Calculated properties

When tetragonal Sr$_{2}$HfTiO$_{6}$ [#123] is calculated with PBEsol, the formation energy is -3.37 eV/atom.
We ran PBEsol on monoclinic Sn$_{4}$S$_{5}$Te$_{2}$Se [#8] and found that its formation energy is -0.31 eV/atom.
When monoclinic InGaSe$_{2}$ [#6] is calculated with LDA (remark: doubtful: it includes the strain energy of another functional's geometry), the formation energy is -0.52 eV/atom.
When a nanosheet of Y$_{4}$ClF$_{3}$ is calculated with PBE, the formation energy is -2.23 eV/atom.
We ran LDA on monoclinic NiRh$_{2}$Te$_{4}$ [#8] (remark: doubtful: it includes the strain energy of another functional's geometry) and found that its formation energy is -0.29 eV/atom.
We ran rev-vdW-DF2 on rhombohedral Sb$_{2}$Se$_{3}$ (remark: doubtful: it includes the strain energy of another functional's geometry) and found that its formation energy is -0.27 eV/atom. As measured, Sb2Se3 (phase not stated) has a formation enthalpy of -133 kJ/mol (298.15 K, derived from enthalpy of mixing at 935 K, liquid mixing calorimetry).
We ran PET-OMat-S (machine-learned potential) on tetragonal MoWGe$_{2}$Si$_{2}$ [#109] and found that its formation energy is -0.19 eV/atom.
When Li3SbS3 [R-3] is calculated with LAK (remark: doubtful: it includes the strain energy of another functional's geometry), the formation energy is -1.05 eV/atom.
We ran PBE+D3(BJ) on monoclinic W$_{4}$S$_{7}$Te [#8] and found that its formation energy is -0.82 eV/atom.
We ran r2SCAN on orthorhombic In$_{6}$AlBN$_{2}$P$_{6}$ [#44] and found that its formation energy is -0.23 eV/atom.
We ran MS2 on monoclinic GeSi$_{2}$ [#12] (remark: doubtful: it includes the strain energy of another functional's geometry) and found that its formation energy is 0.03 eV/atom.
When cubic Cs$_{2}$TeI$_{6}$ [#225] is calculated with PBEsol, the formation energy is -1.04 eV/atom.
We ran PBEsol on L10 CoPt [P4/mmm] and found that its formation energy is -0.08 eV/atom.
When rhombohedral Ag$_{4}$AuCuSn$_{6}$ [#148] is calculated with r2SCAN, the formation energy is 0.06 eV/atom.
We ran SevenNet-l3i5 (machine-learned potential) on a nanosheet of trigonal ZrSSe [#156] (1 monolayer) (remark: doubtful: it includes the strain energy of another functional's geometry) and found that its formation energy is -1.42 eV/atom.
When rhombohedral Al$_{5}$Ga$_{3}$B$_{2}$As$_{10}$ [#160] is calculated with PET-OMat-S (machine-learned potential), the formation energy is -0.21 eV/atom.
When orthorhombic ZrTa$_{2}$Nb$_{3}$N$_{6}$ [#38] is calculated with PW91 (remark: doubtful: it includes the strain energy of another functional's geometry), the formation energy is -1.25 eV/atom.
When orthorhombic Hf$_{2}$SnGeO$_{8}$ [#71] is calculated with MACE-MPA-0 (machine-learned potential), the formation energy is -2.71 eV/atom.
We ran PET-OMAD-S (machine-learned potential) on orthorhombic CaHfPt$_{2}$ [#38] and found that its formation energy is -0.87 eV/atom.
We ran r2SCAN on clinocervantite (SbO$_{2}$) (remark: doubtful: it includes the strain energy of another functional's geometry) and found that its formation energy is -1.57 eV/atom. Experiment gives Sb2O4 (cervantite, Pna21) a formation enthalpy of -907.5 kJ/mol, or -1.568 eV/atom (298.15 K).
We ran PBE on monoclinic Zr$_{2}$GeSi$_{3}$ [#12] and found that its formation energy is -0.66 eV/atom.
We ran MACE-MPA-0 (machine-learned potential) on orthorhombic Ge$_{2}$SSe [#26] (remark: doubtful: it includes the strain energy of another functional's geometry) and found that its formation energy is -0.24 eV/atom.
When monoclinic Bi$_{2}$Sb$_{2}$S$_{3}$Te$_{3}$ [#8] is calculated with LDA (remark: doubtful: it includes the strain energy of another functional's geometry), the formation energy is -0.24 eV/atom.
We ran LDA on CdHg2Zn2Te5 [Cm] and found that its formation energy is -0.28 eV/atom.